Calculated properties

r2SCAN meta-GGA run on Ta4AlC3 in P63/mmc, (10-11)-oriented surface finished: surface energy σ = 2.47 J m⁻²
r2SCAN meta-GGA run on ZnSn3Nb2O9 in Cm finished: density = 5.78 g cm⁻³, energy relative to competing phases = 88 meV per atom, cohesion energy = 5.34 eV/atom
r2SCAN meta-GGA run on MgGa2SiN4 in Pmn21 finished: total magnetic moment per atom = 0.00 μ_B/atom
HSE06, with r²SCAN's spin-orbit correction run on Ba3Sc2O5I2 in I4/mmm finished: computed band gap energy E_g of the photodiode material = 4.40 eV
r²SCAN+DMFT at 600 K with a fixed double counting run on MoFeB in Pnma finished: resistivity change with the assumed scattering rate scaled by 0.1 = 30 %, electronic contribution to the thermal conductivity of the paramagnetic phase at 600 K (DMFT) = 14.6 W m⁻¹ K⁻¹
r2SCAN meta-GGA run on B4 MgSe finished: ΔH_f = -1.48 eV/atom [experiment: MgSe (rocksalt, Fm-3m): formation enthalpy -272.3 kJ/mol (298 K)]
HSE06 hybrid DFT run on Ti2GeO6 in P42/mnm finished: computed smallest valence-to-conduction band separation at the same k-point = 2.97 eV, computed band gap in the presence of spin-orbit coupling = 2.97 eV
HSE06 hybrid DFT run on CuMn2(PO4)2 in P-1 (remark: without scattering by spins) finished: κ_ph(300 K) along a from HSE06 Boltzmann transport calculations = 8.13 W m⁻¹ K⁻¹, lattice thermal conductivity along the b axis at room temperature from the Boltzmann transport equation with HSE06 = 6.97 W m⁻¹ K⁻¹, c-axis lattice thermal conductivity at room temperature from the Boltzmann transport equation with HSE06 = 5.76 W m⁻¹ K⁻¹, κ_L,avg (300 K, isotopically pure, BTE, HSE06) = 6.79 W m⁻¹ K⁻¹, κ_ph at room temperature along the most thermally conductive direction, from the BTE at the HSE06 level = 8.31 W m⁻¹ K⁻¹
r2SCAN meta-GGA run on Pr3Mo2N6 in I4/mmm, (101)-oriented surface finished: work function φ = 3.17 eV
HSE06, on the structure from r²SCAN+U run on CaLaCrTiO6 in P21 finished: optical dielectric constant = 4.99
r2SCAN meta-GGA run on Ti4MoRe5 in P4/mmm finished: mean atomic volume = 15.0 A^3/atom
HSE06 hybrid DFT run on Sr2InTaO6 in I4/m finished: total magnetic moment per atom = 0.00 μ_B/atom
r2SCAN meta-GGA run on Ba3Zr2O7 in I4/mmm finished: total magnetic moment per atom = 0.00 μ_B/atom
r²SCAN+rVV10 run on Ge3SbTe6 in P21/m, (10-1)-oriented surface (remark: perhaps lowered by a distortion) finished: surface energy σ = 0.23 J m⁻²
r2SCAN meta-GGA run on La5As4S in I4/m finished: ΔH_f = -1.99 eV/atom
r2SCAN meta-GGA run on MoPd7 in I4/mmm finished: ΔH_f = -0.06 eV/atom